crystal, space group, system, theory, mean LTC at 300 K and 50 nm grain size from BTE calculations with a machine-learned force field after changing the mass of one element [W/m-K]
As2HgO6, P-31m, "temperature: 300, grain: 50, mass of: Hg, mass: 24.0", "Boltzmann equation in PET-MAD, on a structure that the potential relaxed and DFT didn't, with Hg's mass set to 24", 8.10